DFT results

4H-SiC, complex formed by N at an interstitial site and a C self-interstitial, 4H structure, charge state -1, defect point group C1
functional: HSE06 at r2SCAN's lattice
nitrogen–carbon bond distance in the defect center: 1.443 angstrom
average C–C bond length over 2 bonds to the defect C: 1.530 angstrom